Task: estimate the DFT-HSE06 result for a Ta-on-Al substitution (Ta_Al) in zinc-blende AlP (charge state +2) (remark: from a small supercell, whose images affect the defect strongly).
Answer: diagonal element of the isotropic on-site force-constant matrix of Ta 19.6 eV/Å²